With PBEsol+DMFT, we obtain for the (110) surface of VCrFeSi [F-43m] (film 8.0 angstroms in thickness) a largest lasting moment of a d shell in the paramagnet of 2.690 μB and a largest instantaneous moment of a d shell of 3.156 μB.

Calculations on Fe(Co) in VCoPtPd [I-4m2] (sublattice concentration 1/8) with BEEF-vdW (remark: doubtful: it includes the strain energy of another functional's geometry) yield a substitution energy of -0.10 eV.

Calculations on S(Br) in RbAgH2Br4 [I222] (sublattice concentration 1/16) with PBEsol yield a net spin moment of the cell of 1 μB.

Calculations on Ir [I4/mmm] with vdW-DF-cx yield a density of states within about 0.4 eV of the Fermi level of 0.976 states/eV per atom.